DFT results

compound & case & method & remark & result \\
\hline
MoO(C2H5)Cl3* fragmentation step giving MoOCl3* + C2H5* on an Mo(110) slab & - & RPBE//rev-vdW-DF2 & only an estimate, as no saddle converged & Ea from the adsorbed reactant 0.69 eV \\
the reaction SiF3* → SiF2* + F* on Ir(111) & - & optB88-vdW//rev-vdW-DF2 & the same calculation in rev-vdW-DF2 missed its lab check & Ea from the adsorbed reactant 1.61 eV \\
reaction SiH2SiH2* → 2 SiH2* on Si-terminated C54-TiSi2(111) & - & optB88-vdW//rev-vdW-DF2 & the same calculation in rev-vdW-DF2 missed its lab check; the saddle has no imaginary mode on a rigid slab & Ea from the adsorbed reactant 0.53 eV \\
reaction Ru(chd)(CO)3* → Ru(chd)(CO)2* + CO* on Ru(0001) precovered with 7.5 H per nm² & 1.59 nm² cell, chd: 1,3-cyclohexadiene & r2SCAN+rVV10//rev-vdW-DF2 & the same calculation in rev-vdW-DF2 missed its lab check on clean surfaces' barriers & Ea from the adsorbed reactant 0.14 eV; transition-state energy relative to the gas-phase reactant -4.01 eV; ΔETS relative to the clean surface (gas-phase reference for both) 0.16 eV \\
AlBr2Cl* -> AlBr2* + Cl* on γ-TiAl(110) with Al termination & - & r2SCAN+rVV10//rev-vdW-DF2 & the same calculation in rev-vdW-DF2 missed its lab check; the slab's lower magnetic state isn't used & Ea from the adsorbed reactant 0.22 eV; transition-state energy relative to the gas-phase reactant -1.99 eV \\
SiBrI3* → SiBrI2* + I* on the Si-terminated (10-11) surface of hexagonal MoSi2 & - & r2SCAN+rVV10//rev-vdW-DF2 & the same calculation in rev-vdW-DF2 missed its lab check & Ea from the adsorbed reactant 0.61 eV; transition-state energy relative to the gas-phase reactant -0.12 eV \\
reaction Rh(acac)(CO)2* → Rh(CO)2* + acac* on Rh(111) precovered with 5.1 H per nm² & 1.57 nm² cell, acac: acetylacetonate & optB88-vdW//rev-vdW-DF2 & the same calculation in rev-vdW-DF2 missed its lab check on clean surfaces' barriers; DFT didn't follow the whole path & Ea from the adsorbed reactant 1.08 eV; transition-state energy relative to the gas-phase reactant -2.14 eV; ΔETS relative to the clean surface (gas-phase reference for both) 0.15 eV \\
Si2H6* → 2 SiH3* on Ni/Si-terminated NiSi(111) & - & rev-vdW-DF2 & this method missed its lab check & Ea from the adsorbed reactant 0.53 eV; transition-state energy relative to the gas-phase reactant 0.08 eV \\
dissociation of adsorbed CH2OH into CHOH* and H* on Si-terminated Mo5Si3(110) & - & rev-vdW-DF2 & this method missed its lab check; the barrier may be too low, as DFT didn't follow the whole path & Ea from the adsorbed reactant 0.66 eV \\
the reaction CCHCC* → CHC* + C2* on Si-terminated PtSi(011) (axes b < a < c) & - & optB88-vdW//rev-vdW-DF2 & the same calculation in rev-vdW-DF2 missed its lab check & Ea from the adsorbed reactant 2.08 eV \\